DFT results

## (101) face of low cristobalite (SiO2) bearing 4.9 F atoms per nm², etch step (*O)SiF3 + HCl(g) → *OH + SiClF3(g) (HCl breaking the last Si-O back bond; once the site has reacted with 2 HF), computational cell spanning 1.63 nm² in the surface plane
HSE06-D3(BJ)//r2SCAN+rVV10 results
remark: r2SCAN+rVV10 missed its lab check on barriers
intrinsic activation barrier (referenced to the adsorbed reactants): 1.35 eV
TS energy relative to isolated reactants: 1.08 eV
transition-state energy relative to the adsorbed products: 1.04 eV
max(E_later − E_earlier) over all pairs of states on the reaction pathway, desorption included: 1.35 eV

## bare TiN(100), 3-hexyne adsorbed, 1.16 nm² cell
transition-state theory on optB88-vdW//r2SCAN+rVV10 results
remark: not checked against measurements
Arrhenius activation energy of molecular desorption at 250 °C: 0.91 eV
log10 of the rate coefficient for molecular desorption in s⁻¹ at 150 °C: 7.0
log10 of the rate coefficient for molecular desorption in s⁻¹ at 250 °C: 9.1
log10 of the rate coefficient for molecular desorption in s⁻¹ at 350 °C: 10.5
log10 of the rate coefficient for molecular desorption in s⁻¹ at 450 °C: 11.5

## amorphous In-Ga-Zn oxide (In:Ga:Zn = 5:1:3), O atom (neighbours Ga at 1.84 Å (which has 4 O), In at 2.19 Å (6 O), In at 2.28 Å (6 O), Zn at 2.35 Å (5 O); 2.68 Å from the defect) at an O vacancy (charge +2; the missing O was bonded to 2 In and 1 Zn; nearest metals Zn at 2.2 Å, In at 2.3 Å, In at 2.7 Å, Zn at 3.2 Å and In at 3.3 Å)
HSE06 ΔSCF on r2SCAN geometries results
remark: not checked against measurements; a learned potential made the glass; without the cell's charged background, about 0.2 eV higher per unit of positive charge
E_B(O 1s) − ⟨E_B(O 1s, defect-free film)⟩: 0.43 eV

## gaseous BH2(iPr), name: isopropylborane
ωB97M-V without VV10//ωB97X-D3(BJ) results
total dipole moment: 0.61 D

## ZrO2:(Y,Mo) in the polar Pca2₁ phase, on 12.5% and 6.25% of cation sites respectively, zero stress, single Zr26Y4Mo2O64 SQS, single domain, axis 1 ∥ long axis, axis 3 ∥ P (fluorite reference)
r2SCAN+rVV10 results
remark: not checked against measurements; uncertain, as one strain is very soft
piezoelectric coefficient d33: -3.5 pm/V
piezoelectric coefficient d31: -5.0 pm/V
piezoelectric coefficient d32: -3.2 pm/V
piezoelectric coefficient d15: -4.3 pm/V
piezoelectric coefficient d24: 9.2 pm/V

## O vacancy plus 2 H near the a-SiO2/a-InGaZnO4 heterointerface, model 2, within non-crystalline InGaZnO4, 2.3 Å from interface no. 1
r²SCAN results
remark: one site in one model; a metastable level in HSE06; the glass itself may hold the carrier; the same calculation in HSE06 missed its lab check
defect level (+1/0) above E_V of a-InGaZnO4: 1.32 eV

## InGaZnO4 in the amorphous phase, Zn atom (bonded to 5 O; 2.96 Å from the defect) at interstitial H (charge +1; as a hydroxyl; nearest metals Zn at 2.3 Å, In at 2.5 Å, In at 2.6 Å, Ga at 2.8 Å and Zn at 3.0 Å)
r²SCAN results
remark: such values missed their lab check; a learned potential made the glass
⁶⁷Zn C_Q: -22.9 MHz
asymmetry η_Q of the quadrupole coupling tensor: 0.28

## non-crystalline In-Zn oxide of metal composition In:Zn = 1:3, O atom (bonded to 1 In and 3 Zn; 3.82 Å from the defect) at interstitial H (charge -1; as a hydroxyl; nearest metals Zn at 2.3 Å, Zn at 2.4 Å, Zn at 2.5 Å, Zn at 2.7 Å and Zn at 2.9 Å)
HSE06 on r2SCAN geometries results
remark: such values missed their lab check; a learned potential made the glass; it may ionize in a larger cell; metals trap two of the electrons, and in HSE06 such forms are almost never as stable as charge +1; includes a lasting rearrangement of the glass
electric quadrupole coupling constant C_Q of the O-17 nucleus: -2.56 MHz